DFT results

| Formula | Symmetry | System | Functional | Remark | Result | experiment |
|---|---|---|---|---|---|---|
| ordered In0.625Al0.375As | Cm | neutral In vacancy defect (site 2 of 5), supercell size: 32 atoms, reference: pure elements | mBEEF | doubtful: it includes the strain energy of another functional's geometry | formation energy 3.65 eV | - |
| half-Heusler TiPtGe | F-43m | Pd substituting for Ti, 1 in 8 | r²SCAN | - | calculated widest gap near the Fermi level 0.449 eV; calculated gap between filled and empty levels 0.000 eV | - |
| CsRbBr2F2 | Cmcm | - | PET-MAD-S 1.6 (machine-learned potential) | - | transverse speed of sound in a polycrystal 1.449 km/s; elastic Debye temperature 157.3 K | - |
| hafnium vanadium arsenide (Hf6VAs2) | P-62m | (10-10) facet, 19.1 Å thick film | HSE | - | density of states within about 0.2 eV of the Fermi level 0.528 states/eV per atom | - |
| manganese monoboride | I41/amd | - | r²SCAN | - | lattice constant a 2.963 Å; lattice constant c 15.31 Å | - |
| RbICl | P-1 | Ba substitutional on Rb, site fraction 1/10 | AM05 | - | calculated gap between filled and empty levels 0.494 eV | - |
| CdCa2AsSb | Cmc21 | - | HSE | - | calculated widest gap near the Fermi level 1.324 eV; calculated gap between filled and empty levels 1.324 eV | - |
| ordered Cd0.25Zn0.75O | R-3m | neutral Zn vacancy defect (site 1 of 2), supercell size: 32 atoms, reference: pure elements | SevenNet-0 (machine-learned potential) | - | formation energy 3.89 eV | - |
| scandium gallium aluminum oxide (ScGaAl2O6) | P-3m1 | - | r²SCAN | - | volume 10.0 Å³ per atom | - |
| IrRh3 intermetallic | I4/mmm | (100) facet, 3.8 Å thick film | rev-vdW-DF2 | - | density of states within about 0.2 eV of the Fermi level 1.996 states/eV per atom | - |
| MgZrRhIn intermetallic | F-43m | (110) facet, 4.6 Å thick film | vdW-DF-C09 | doubtful: it includes the strain energy of another functional's geometry | surface energy 1.59 J/m² | - |
| SnTiS2Se2 | P-3m1 | Al substitutional on Ti, site fraction 1/4 | DFT-LDA | doubtful: it includes the strain energy of another functional's geometry | substitution energy 1.55 eV | - |
| Cs4HBr3 | Cmmm | neutral interstitial H, 32-atom supercell | HSE | - | calculated widest gap near the Fermi level 2.574 eV; calculated gap between filled and empty levels 0.573 eV; net spin moment of the cell 1 μB; largest spin moment on one atom 0.024 μB | - |
| Cu3Au-type Pt3Mn | - | Sb substitutional on Pt, site fraction 1/24 | HSE | doubtful | net spin moment of the cell 40.11 μB | - |
| Y2Co2Zn intermetallic | Immm | - | r²SCAN | - | volume 18.1 Å³ per atom | - |
| tungsten titanium oxide (WTiO4) | P21 | neutral Ti vacancy defect, 24-atom supercell | GGA-PBEsol | - | calculated widest gap near the Fermi level 2.053 eV; calculated gap between filled and empty levels 0.000 eV | - |
| titanium tantalum antimonide (Ti2TaSb) | P42/mmc | neutral Ti-on-Sb antisite defect, supercell size: 32 atoms, reference: pure elements | GGA-PBEsol | - | formation energy 1.03 eV | - |
| titanium nitride (Ti4N) | Cmmm | - | r²SCAN | - | lattice constant a 6.928 Å; lattice constant b 6.974 Å; lattice constant c 3.017 Å | - |
| Zr4HfC2N3 | I4mm | Ta substitutional on Zr (site 3 of 4), site fraction 1/20 | GGA-PBEsol | - | density of states within about 0.4 eV of the Fermi level 0.272 states/eV per atom | - |
| titanium arsenide (Ti2As) | P31m | neutral As vacancy defect (site 2 of 2), 54-atom supercell | HSE | - | density of states within about 0.4 eV of the Fermi level 0.543 states/eV per atom | - |
| ScPd4As2 | P42/mnm | (001) surface, 4.0 Å film | r²SCAN | - | density of states within about 0.2 eV of the Fermi level 0.832 states/eV per atom | - |
| Ti4GeN2 | Cmcm | - | TASK | - | density of states within about 0.4 eV of the Fermi level 0.446 states/eV per atom | - |
| Au6Sn3Bi intermetallic | Cmc21 | - | r²SCAN | - | formation energy -0.01 eV per atom | - |
| silica | P6322 | Mg substitutional on Si, 25% Mg doping | HSE | - | calculated widest gap near the Fermi level 5.330 eV; calculated gap between filled and empty levels 0.000 eV; net spin moment of the cell 2 μB; largest spin moment on one atom 0.503 μB | undoped SiO2 (phase not stated): band gap = 9.0 eV (300 K) |
| TiVMoCo intermetallic | P4mm | (110) facet, 6.4 Å thick film | DFT-LDA | - | density of states within about 0.2 eV of the Fermi level 1.365 states/eV per atom | - |
| Al3PAs2 | Imm2 | Ti substitutional on Al (next to 2 As and 2 P), site fraction 1/15 | r²SCAN | - | net spin moment of the cell 1 μB; largest spin moment on one atom 0.849 μB | - |
| K3PtH5 | P4/mbm | Ag substituting for Pt, 1 in 4 | r²SCAN | - | calculated widest gap near the Fermi level 1.727 eV; calculated gap between filled and empty levels 0.652 eV | - |
| zirconium palladium nickel germanide (Zr2PdNiGe4) | Pm | Sb substitutional on Ge (next to 3 Ge, 2 Ni, 2 Pd and 2 Zr), site fraction 1/16 | SCAN+rVV10 | - | density of states within about 0.4 eV of the Fermi level 0.385 states/eV per atom | - |
| barium zincate | Pna21 | (010) facet, 7.3 Å thick film | GGA-PBEsol | - | surface energy 0.55 J/m² | - |
| Mo3TaS4Te4 | Pm | - | r2SCAN+rVV10 | - | density of states within about 0.4 eV of the Fermi level 0.290 states/eV per atom | - |
| Zn7S4Se3 | R3m | - | PET-OMat-S (machine-learned potential) | - | formation energy -0.76 eV per atom | - |
| Co4Pt5Ni4 | I4/m | - | PET-OMat-S (machine-learned potential) | - | formation energy -0.06 eV per atom | - |